Computed values

HISS run on monoclinic hafnia, Ba_{Hf}–V_{O}, 3-coordinate O site, mean O–Hf bond length 2.08 Å, spin-only moments 1 μB (charge -1) and 0 μB (charge -2) (remark: the host also self-traps holes; such values missed their lab check) finished: emission width at 0 K (hole capture at charge -2) = 0.49 eV
PBEsol on rescaled r2SCAN geometries run on rhodium metal (Fm-3m, #225), pair of carbon and nitrogen interstitials, 4.05 Å pair in a 108-site cell, first shells of 6 Rh for C and 6 Rh for N, 1 host atom common to both (remark: not checked against measurements) finished: binding energy (positive if they attract) = -0.296 eV
PBEsol + Landauer transport run on W-doped Σ3 (112)[1-10] symmetric tilt grain boundary of fcc Ir, Ir-site substitution, solute areal density 2.76 nm⁻² (remark: the same calculation in r2SCAN missed its lab check on pure metals' clean boundaries; the solute hardly binds there; the solute's site lies off the boundary plane; may not be converged) finished: specific resistance added to the clean boundary's = 0.072 fΩ m², specific resistance = 0.634 fΩ m², mean electron reflection probability = 56.1 %, Landauer conductance per area = 0.8842 ×10¹⁵ S/m²
r²SCAN run on Σ17 (410)[001] symmetric tilt grain boundary in fcc Cu, loaded normal to the GB at 0 K, lateral dimensions fixed, 54-site bicrystal, minimum width 3.6 Å, GB spacing 12 Å, 450 eV cutoff, strain relative to the clean bicrystal length, tension positive finished: normal stress (at 0% strain) = -0.6 GPa, normal stress (at 3% strain) = 4.5 GPa, normal stress (at 6% strain) = 8.5 GPa, normal stress (at 9% strain) = 12.0 GPa, normal stress (at 12% strain) = 14.7 GPa, normal stress (at 12.75% strain) = 15.0 GPa
r²SCAN run on In-Ga-Zn oxide (amorphous, 1:2:1 metal atomic ratio), Ga atom (with a share of the trapped electrons; neighbours O at 1.82, 1.88 and 1.97 Å; nearest metal Ga at 2.44 Å; 1.87 Å from the defect) at an O vacancy (charge 0; the missing O was bonded to 2 Ga and 1 Zn; nearest metals Ga at 1.6 Å, Ga at 1.9 Å, Zn at 2.6 Å, Ga at 3.0 Å and Ga at 3.1 Å) (remark: a learned potential made the glass) finished: gain of s electrons in the atom's sphere (relative to the same atom without the defect) = 0.08
HSE06 run on alpha-aluminum oxide (R-3c, #167), C_{Al}–Si_{Al}, charge -1, spin 1/2, about C1 symmetry, nucleus: O with 1 C at 1.43 Å and 3 Al at 1.92 to 2.07 Å, 1.43 Å from the atom with the most spin finished: net p spin on the atom (in its PAW sphere) = 0.032 electrons
r2SCAN+rVV10 run on H-saturated Si(100)-2×1 (two H per dimer, one on each Si), reaction Si-H* + InMe2(dmp) → Si-InMe(dmp)* + CH4 (ligand exchange on a hydrogen-ended surface; dmp = 3-dimethylaminopropyl), simulation box cross-sectional area: 1.18 nm2 (remark: not checked against measurements) finished: activation barrier (from the adsorbed state) = 1.23 eV, transition-state energy (relative to the separated reactants) = 0.68 eV, reverse barrier (from the adsorbed products) = 2.02 eV
r²SCAN run on amorphous Ga-Zn-O with Ga:Zn = 1:5, O atom (bonded to 1 Ga and 3 Zn; 3.79 Å from the defect) at an O vacancy holding one H (charge +1; as H on metal; the missing O was bonded to 1 Ga and 3 Zn; nearest metals Ga at 1.8 Å, Zn at 2.1 Å, Zn at 2.6 Å, Zn at 2.8 Å and Ga at 3.2 Å) (remark: not checked against measurements; a learned potential made the glass; without the cell's charged background, about 0.2 eV higher per unit of positive charge; with the core hole its sign may differ) finished: initial-state O 1s binding-energy shift (relative to its element's mean in the defect-free film) = 0.95 eV, initial-state O 1s binding-energy shift (relative to the same atom without the defect) = 0.16 eV
LC-ωPBE-D3(BJ)/SMD//B3LYP-D4 with no outer waters run on aqueous conversion of [Ce(C2H4O7P2)(H2O)4]⁻ (roughly pentagonal bipyramidal, doublet, ligand bound by 3 phosphoryl O, protonated at alcohol O) to [Ce(C2H5O7P2)(OH)(H2O)5]⁻ (square antiprismatic, doublet, ligand bound by 2 phosphoryl O, protonated at alcohol O and phosphoryl O), balanced by liquid water; ligand, in any protonation state: 1-hydroxyethane-1,1-diphosphonate (remark: not checked against measurements) finished: standard Gibbs energy change at 25 °C = 30.8 kJ/mol
r2SCAN-D4//ωB97X-D3(BJ) run on gas-phase oxidative addition TaHCp2 + HBr → TaH2Cp2Br (remark: the same calculation in ωB97M-V missed its lab check on transition metals' reaction enthalpies; strong spin-orbit coupling is left out) finished: reaction enthalpy at 298 K = -203.9 kJ/mol
PBE0-D3(BJ)//ωB97X-D3(BJ) run on reaction of Ga(C2H5)F2 with HF to form GaF3 and C2H6 in the gas phase finished: reaction enthalpy at 298 K = -54.3 kJ/mol
optB88-vdW//rev-vdW-DF2 run on decomposition of SiH3CH3* to CH3* + SiH3* on C54-structured TiSi2(111) with Si termination and a precoverage of 5.9 I/nm², slab area 1.36 × 10⁻¹⁴ cm² per cell (remark: the same calculation in rev-vdW-DF2 missed its lab check on clean surfaces' barriers; the layer has a lower arrangement that the search missed; DFT didn't follow the whole path; it binds differently on the clean surface) finished: energy of the transition state less that on the clean surface, both relative to the gas = 0.91 eV